DFT results

* the aqueous cleavage of the In-As bond of In(OH)2(H2O)-AsH2 (a cluster model of InAs) by water, 3 further explicit waters, in pure water, hydrolysis: PBE0-D3(BJ)/SMD//B3LYP-D4 (remark: this method missed its lab check; the metal has fewer neighbors than in many solids, so may react far more easily than its film; the metal may hold too few waters; ωB97M-V's barriers on metals are below measured ones) Gibbs energy barrier at 25 °C (largest rise from the reactants or any minimum reached first) 88.0 kJ/mol, log10 of the Eyring rate per bond in s⁻¹ (25 °C, in pure water) -2.6
* fluorinated bixbyite In2O3(111), with 3.4 F per nm², reaction In* + 3 F* + Zn(C2H5)2(g) → In vacancy + InF2(C2H5)(g) + ZnF(C2H5)(g) at a top In atom (originally bonded to 3 O and 3 F), 1.78 nm² cell: rev-vdW-DF2//r2SCAN+rVV10 (remark: r2SCAN+rVV10 missed its lab check on which materials etch) overall reaction energy per atom removed 4.62 eV
* HCO adsorbed on Mo(110): r2SCAN+rVV10//rev-vdW-DF2 (remark: the same calculation in rev-vdW-DF2 missed its lab check) formation energy (against CH4(g), H2O(g) and H2(g)) 0.25 eV
* gaseous SiCpCl2, name: dichloro(cyclopentadienyl)silicon: ωB97X-D3(BJ) Hirshfeld charge on the Si atom 0.29 e, Hirshfeld charge on the cyclopentadienyl ligand -0.04 e, Hirshfeld charge on each Cl atom -0.13 e, Hirshfeld spin population on the Si atom 0.69, Hirshfeld spin population on the cyclopentadienyl ligand 0.11, Hirshfeld spin population on each Cl atom 0.10
* 2H-aluminium nitride, nickel replacing aluminum, under the most favourable growth conditions for the dopant, Δμ_Ni = 0 eV and Δμ_Al = -2.23 eV relative to the elemental phases: r2SCAN with HSE06 band edges (remark: not checked against measurements) formation energy with Fermi level at valence band top (charge +2) 1.92 eV, formation energy with Fermi level at valence band top (charge +1) 2.00 eV, formation energy with Fermi level at valence band top (charge 0) 2.75 eV, formation energy with Fermi level at valence band top (charge -1) 5.41 eV, formation energy with Fermi level at valence band top (charge -2) 10.19 eV, formation energy with Fermi level in mid gap 2.61 eV
* InGaZnO4 (indium gallium zinc oxide) (P2/m), nitrogen-fluorine pair (N_O–F_O), Ga and Zn ordered in rows, charge +1, spin 1/2, on the O site with 2 Ga and 2 Zn at a mean 2.03 Å and the O site with 3 In and 1 Zn at a mean 2.12 Å, about Cs symmetry, nucleus: F with 1 Zn at 2.20 Å and 3 In at 2.29 to 2.30 Å, part of the defect, 2.86 Å from the atom with the most spin: r2SCAN on HSE06 geometries (remark: in a test radical the isotropic part was over 25% off the all-electron value) isotropic ¹⁹F hyperfine coupling a 13.8 MHz, axial ¹⁹F hyperfine coupling b (A∥ = a + 2b) 14.3 MHz
* OH-terminated amorphous SiO2 (4.1 OH nm⁻²), reaction [C4H9O3P]H* + Mo(NtBu)2(NMe2)2 → [C4H9O3P]Mo(NtBu)2(NMe2)* + HNMe2 (Mo(NtBu)2(NMe2)2 = bis(tert-butylimido)bis(dimethylamido)molybdenum) at a full inhibitor layer of butylphosphonic acid (bound by BuPO3H2 + OH* → PC4H10O3* + H2O; 3.4 per nm²), less one molecule per cell,, at a gas pressure of 10 Pa, in a 1.45 nm² simulation cell: transition-state theory on ωB97M-V//r2SCAN+rVV10 (remark: not checked against measurements; a chelated product may be lower; a lower path may exist; from a constrained structure, not a true saddle; one patch of a glass that a learned potential made; the slab has a lower form; the top may be a constrained point on the way into the layer; with estimated vibrations) log10 of the reverse rate constant in s⁻¹ (250 °C) -0.6
* the aqueous cleavage of the Si-O bond of Si(OH)F2-OSiH3 (a cluster model of SiO2) by NH2O⁻, 3 further explicit waters, etchant at 1 mol/L, associative path: ωB97M-V/SMD//B3LYP-D4 (remark: this method missed its lab check; the change with temperature is unreliable) Gibbs energy barrier at 80 °C (largest rise from the reactants or any minimum reached first) 74.9 kJ/mol, log10 of the Eyring rate per bond in s⁻¹ (80 °C, 1 mol/L of etchant) 1.8
* tungsten on the indium site with added hydrogen near the interface of a-HfO2 on a-In3GaZn2O8, z = 1.3 Å into amorphous In3GaZn2O8, with z = 0 at interface 1: DFT-HSE06 (remark: one site in one model) net spin moment (charge state +1) 1 μB, largest Hirshfeld spin of one atom, on W (charge state +1) 0.75 μB
* Si–Si bond rupture in aqueous medium with HF2⁻ as the etching species (silicon represented by the cluster SiH2F–SiH3), 3 additional explicit H₂O, etchant at 1 mol L⁻¹, associative reaction path: PBE0-D3(BJ)/SMD//B3LYP-D4 (remark: this method missed its lab check) Gibbs energy barrier at 25 °C (largest rise from the reactants or any minimum reached first) 70.5 kJ/mol, log10 of the Eyring rate per bond in s⁻¹ (25 °C, 1 mol/L of etchant) 0.4
* gas-phase reaction Hf(NHEt)(NMe2)3 → HfH(NMe2)3 + HN=CHMe: ωB97M-V//PBE0-D3(BJ) (remark: not checked against measurements) reaction enthalpy at 298 K 177.9 kJ/mol, Gibbs energy of reaction at 298 K and 1 bar 131 kJ/mol, Gibbs energy of reaction at 500 K and 1 bar 96 kJ/mol, Gibbs energy of reaction at 700 K and 1 bar 61 kJ/mol
* isolated He⁰–Mg⁰ atom pair, lowest-energy state found, with respect to the isolated atoms: scalar-relativistic r2SCAN (remark: not checked against measurements) interaction energy (0.25 Å apart) 395.3 eV, interaction energy (0.3 Å apart) 273.1 eV, interaction energy (0.35 Å apart) 200.1 eV, interaction energy (0.4 Å apart) 153.8 eV, interaction energy (0.45 Å apart) 122.3 eV, interaction energy (0.5 Å apart) 98.36 eV
* rutile TiO2 with 2 Ta for Ti and 2 N for O in 8 formula units, lowest arrangement found, stress-free, space group P1, the ideal rutile cell's axes a ≤ b: r2SCAN+rVV10 (remark: this method missed its lab check; the cell is polar, so this may be a frozen ferroelectric's response; undoped rutile TiO2 comes out much too soft) soft-mode frequency along a 45 cm-1, soft-mode frequency along b 52 cm-1, soft-mode frequency along c 183 cm-1, soft-mode share of the ionic permittivity along a 0.12, soft-mode share of the ionic permittivity along b 0.10, soft-mode share of the ionic permittivity along c 0.53
* adsorbed layer of F atoms on Si/Ti-terminated Ti5Si3(0001), periodic surface cell of 1.44 square nanometres: optB88-vdW//rev-vdW-DF2 (remark: not checked against measurements; the surface itself rearranges; at best metastable in rev-vdW-DF2; its magnetic state may differ from rev-vdW-DF2's; the program warned about an electronic state; may be far too high, as forms that rebuild the surface were set aside) mean formation energy per adsorbate (18.1 per nm², against F2(g)) -3.77 eV
* reaction Mo((CH3)3CN)(N(CH3)2)2* → Mo(N(CH3)2)2* + (CH3)3CN* on Mo/N-terminated β-Mo2N(001): rev-vdW-DF2 (remark: this method puts whole depositions too far uphill) reaction energy (each species adsorbed separately) -0.04 eV
* SiBCN (amorphous, 8 at% H, model formula Si28B24N54C8H10), reaction B-C + HF → B-F + H-C of one molecule with one B-C bond, at one 1.64 Å bond picked for a low product, with the attacked B bonded to 1 N and 2 C, and the leaving C to 2 B and 2 Si at angles of 91°, 117° and 121° to the bond, in the product: r2SCAN+rVV10 (remark: the glass is a bond-switching model; the molecule splits at another bond first) Bader charge of the attacked B 2.17 e, Bader charge of the leaving C -2.02 e, Bader charge of the molecule's F -0.86 e, Bader charge of the transferred H -0.01 e
* hydrogenated amorphous silicon carbide (a-SiC:H, 42 at.% H, Si40C44H60 cell), one Ar atom: rev-vdW-DF2 on r2SCAN+rVV10 geometries (remark: not checked against measurements; the glass is a bond-switching model) solution energy at the lowest site (from the free gas, negative if bound, median over 5 cells) 0.08 eV
* tetragonal rutile stannic oxide, aluminum replacing tin: DFT-HSE06 (remark: a charge may not be stable; the carriers may be the host's own; not checked against measurements) highest stable charge 2 e
* gaseous Ga(Me-amd), name: (N,N'-dimethylacetamidinato)gallium: ωB97M-V//ωB97X-D3(BJ) (remark: not checked against measurements; the ion is at best metastable) anion vertical detachment energy (the anion is rearranged) 0.22 eV
* gas-phase dissociation SiMe2(NHtBu)⁺ → SiMe(NHtBu)⁺ + CH3: ωB97M-V//ωB97X-D3(BJ) (remark: not checked against measurements) dissociation energy at 0 K 4.16 eV
* the aqueous cleavage of the Si-O bond of Si(OH)3-OSi(OH)3 (a cluster model of SiO2) by HF2⁻ with NH4⁺, 3 further explicit waters, etchant at 1 mol/L, its parts already together, associative path: PBE0-D3(BJ)/SMD//B3LYP-D4 (remark: this method missed its lab check) Gibbs energy of the reactant complex relative to the separated reactants (25 °C) -9.4 kJ/mol, Gibbs energy of the first transition state relative to the separated reactants (Si-F forms, 25 °C) 36.0 kJ/mol, Gibbs energy of the first intermediate relative to the separated reactants (adduct, 25 °C) 22.0 kJ/mol, Gibbs energy of the second intermediate relative to the separated reactants (adduct, 25 °C) 32.4 kJ/mol, Gibbs energy of the third transition state relative to the separated reactants (Si-O breaks, 25 °C) 38.2 kJ/mol, Gibbs energy of the product complex relative to the separated reactants (25 °C) -4.5 kJ/mol
* LuSi (lutetium monosilicide) (Cmcm), lutetium-on-silicon-site plus silicon monovacancy pair: RPBE + transition-state theory with r2SCAN vibrations (remark: the same calculation in r2SCAN missed its lab check on diffusion in compounds; a lower path may exist) log10 of the defect's own diffusion coefficient in cm²/s at 300 °C (along b) -31.9
* aqueous reaction Si(OH)3-NH2 + OH⁻ (Si–N scission, SiN_x cluster model), 3 additional explicit H₂O, etchant at 1 mol L⁻¹, associative reaction path: PBE0-D3(BJ)/SMD//B3LYP-D4 (remark: this method missed its lab check) Gibbs energy of the third intermediate relative to the separated reactants (adduct, 25 °C) -5.6 kJ/mol, Gibbs energy of the fourth transition state relative to the separated reactants (Si-N breaks, 25 °C) -1.1 kJ/mol, Gibbs energy of the product complex relative to the separated reactants (25 °C) -52.2 kJ/mol
* zinc-blende GeSi (F-43m), Fe on Ge's site, ordered model, charge -1, 1 unpaired electron, no free-carrier scattering: r2SCAN + T-matrix and Boltzmann transport (remark: this method missed its lab check on dopants that give free carriers; leaves out scattering by the defect's spin or reorientation; rough, as its electronic state depends on the k-points; the real, disordered material conducts heat much less well) lattice thermal conductivity at 300 K (1e17 defects/cm³) 124 W/(m K), lattice thermal conductivity at 300 K (1e18 defects/cm³) 108 W/(m K), lattice thermal conductivity at 300 K (1e19 defects/cm³) 73.3 W/(m K), lattice thermal conductivity at 300 K (1e20 defects/cm³) 29.5 W/(m K), lattice thermal conductivity at 300 K (1e21 defects/cm³) 7.16 W/(m K)
* H2_i molecule in a-In-Ga-Zn-O at an In:Ga:Zn atomic ratio of 5:1:3: DFT-r2SCAN (remark: a learned potential made the glass; not checked against measurements) standard deviation over sites beside voids of the lowest single-hop barrier (charge 0, from H2 to one H on metal and a hydroxyl) 0.16 eV, standard deviation over sites beside voids of the lowest single-hop barrier (charge 0, H2 moves to another place) 0.68 eV
* bare RuAl(110), Si atom (in SiH; bonded to H, and to 2 Ru of the surface) of reacted SiH3Cl (split into SiH (on Ru), 2 × H (on Ru) and Cl (on Al and Ru)), coverage 1.00 per nm²: RPBE ΔSCF on r2SCAN+rVV10 geometries (remark: its lab check passed, but had no case like this; other products may be lower) core-level Si 2p3/2 binding energy (from the Fermi level, calibrated to one measured line) 99.24 eV
* F-adsorbed Cu(110) (θ = 2.8 F/nm², initially adsorbate-free surface), in-plane supercell area: 0.72 nm2: r2SCAN+rVV10 mean Bader charge (added F bonded to 2 Cu) -0.71 e, mean F-Cu bond length (added F bonded to 2 Cu) 1.925 Å
* gaseous Al(O)H⁺, doublet, cation of: hydridooxoaluminium: ωB97X-D3(BJ) zero-point energy 0.233 eV
* the gas-phase dissociation MoOCl(OiPr)⁻ → MoOCl⁻ + OiPr: ωB97M-V//ωB97X-D3(BJ) (remark: not checked against measurements; a ground state's spin is unsure) dissociation energy at 0 K 4.25 eV
* gaseous CuMe2, name: dimethylcopper: ωB97M-V without VV10//ωB97X-D3(BJ) dipole moment 1.15 D
* W(110)/m-HfO2(010)/W(110) stack with an interstitial O, 1.6 angstrom from the electrode's outer atomic plane at interface no. 2, 9.4×10¹³ per square centimetre: LAK (remark: one site in one model; only its sign was checked against measurements) shift of the electron barrier (positive if the effective work function rises) 0.05 eV
* gaseous NbI4, name: niobium tetraiodide: r2SCAN-D4//ωB97X-D3(BJ) (remark: not checked against measurements; probably a little low, as the bonds to iodine come out too short) vertical electron affinity 2.48 eV, anion vertical detachment energy 2.84 eV